DFT results

## 15R-SiC (space group R3m), Nb substituting for Si (site 2 of 5), 1 in 20
hybrid DFT (HSE06) results
remark: doubtful: it includes the strain energy of another functional's geometry
substitution energy: 3.64 eV

## delafossite PdCoO2 (space group R-3m), C substituting for O, 1 in 14
hybrid DFT (HSE06) results
substitution energy: 5.56 eV

## lanthanum antimonide (La3Sb) (space group Pm-3m), Si_{Sb}, 1-in-8 replacement
hybrid DFT (HSE06) results
substitution energy: 1.59 eV

## barium iridium phosphide (BaIrP) (space group P213), Sb_{P}, 1-in-16 replacement
hybrid DFT (HSE06) results
substitution energy: 0.95 eV

## platinum silver oxide (PtAgO2) (space group P2/m), Pd_{Ag} (site 2 of 2), 1-in-6 replacement
DFT (PBEsol) results
remark: doubtful: it relaxed to a cell whose proportions differ from the given one's by over 8%
substitution energy: 0.70 eV

## hafnium niobium carbide (HfNb2C3) (space group P-3m1), Mo_{Nb}, 1-in-8 replacement
DFT (PBEsol) results
substitution energy: 1.38 eV

## Cd3HgSe2Te2 (space group Cmm2), Sb substituting for Te, 1 in 8
MACE-MPA-0 (machine-learned potential) results
substitution energy: 1.06 eV

## FeIr3 intermetallic (space group Pm-3m), Au_{Fe}, 1-in-8 replacement
DFT (PBEsol) results
remark: doubtful
substitution energy: 1.37 eV